Calculated properties

(110)-oriented silicon in which every top surface atom carries one H atom, etch step (*Si)Si(OH)3 + H2O(g) + H2O(g) → *SiH + H2O(g) + Si(OH)4(g) (H2O breaking the last Si-Si back bond, with a second H2O as the proton's relay; once the site has reacted with 2 H2O), 1.25 nm² surface cell / RPBE//r²SCAN+rVV10 (remark: r2SCAN+rVV10 missed its lab check on barriers; a lower path may exist; in some methods the barrier is that of a needless saddle; may include the relief of strain in an etched pit; the relay never takes the proton) / reverse barrier (from an intermediate) 4.26 eV
OH-terminated α-cristobalite SiO2(101), 4.9 single SiOH/nm², reaction O-H* + SiMe3Cl + NH3 → O-SiMe3* + NH3·HCl (first ligand exchange), 1.63 nm² surface cell / ωB97M-V//r²SCAN+rVV10 (remark: r2SCAN+rVV10 missed its lab check on barriers; a higher saddle may lie on the way; the saddle covers only a later part of the step; the saddle covers only part of the step) / reverse barrier (from the adsorbed products) 1.18 eV